First-principles data

the first transition state for Ga–Sb bond cleavage in Ga(OH)₂(H₂O)-SbH₂ (GaSb cluster model) by HF in water (3 further explicit waters, etchant at 1 mol/L, a path on which the metal first binds the new group; at this point: Ga-F forms, Ga-O breaks and 3 H transfers) was studied in ωB97M-V/SMD//B3LYP-D4, where its WBI of the Ga–Sb bond to the leaving group equals 0.97, its central Ga atomic charge (IAO) equals 0.96 e, its net atomic charge of the leaving Sb from IAO population analysis equals 0.12 e and its Ga-F WBO (bond being formed) equals 0.22.
Within ωB97M-V/SMD//B3LYP-D4, the second TS in the aqueous Ga-Sb bond-breaking reaction between HF and the Ga(OH)₂(H₂O)-SbH₂ cluster model of GaSb (3 further explicit waters, etchant at 1 mol/L, a path on which the metal first binds the new group; at this point: Ga-Sb breaks) is found to have a WBI of the Ga–Sb bond to the leaving group of 0.17, a central Ga atomic charge (IAO) of 1.41 e and a net atomic charge of the leaving Sb from IAO population analysis of -0.45 e.
the intermediate in the aqueous cleavage of the Ga-Sb bond of Ga(OH)2(H2O)-SbH2 (a cluster model of GaSb) by HBr (3 further explicit waters, etchant at 1 mol/L, its parts already together, direct path with no adduct; at this point: with the bond whole and no new group other than water on the metal) was studied in ωB97M-V/SMD//B3LYP-D4, where its WBI of the Ga–Sb bond to the leaving group equals 0.72, its central Ga atomic charge (IAO) equals 1.14 e and its net atomic charge of the leaving Sb from IAO population analysis equals 0.67 e.
the intermediate in the aqueous cleavage of the Ga-Sb bond of Ga(OH)2(H2O)-SbH2 (a cluster model of GaSb) by water (3 further explicit waters, in pure water, hydrolysis; at this point: with the bond whole and no new group other than water on the metal) was studied in ωB97M-V/SMD//B3LYP-D4, where its WBI of the Ga–Sb bond to the leaving group equals 0.65, its central Ga atomic charge (IAO) equals 1.16 e and its net atomic charge of the leaving Sb from IAO population analysis equals 0.64 e.
the intermediate in the aqueous cleavage of the Ga-Sb bond of Ga(OH)2(H2O)-SbH2 (a cluster model of GaSb) by OH⁻ (3 further explicit waters, etchant at 1 mol/L, hydrolysis; at this point: with the bond broken and no new group other than water on the metal) was studied in ωB97M-V/SMD//B3LYP-D4, where its WBI of the Ga–Sb bond to the leaving group equals 0.04, its central Ga atomic charge (IAO) equals 1.37 e and its net atomic charge of the leaving Sb from IAO population analysis equals -0.52 e.
Within ωB97M-V/SMD//B3LYP-D4, the second intermediate in the aqueous cleavage of the Ga-Sb bond of Ga(OH)2(H2O)-SbH2 (a cluster model of GaSb) by H3PO4 (3 further explicit waters, etchant at 1 mol/L, a path on which the metal first binds the new group; at this point: with the bond whole and a new group other than water on the metal) is found to have a WBI of the Ga–Sb bond to the leaving group of 0.74, a central Ga atomic charge (IAO) of 1.13 e and a net atomic charge of the leaving Sb from IAO population analysis of 0.69 e.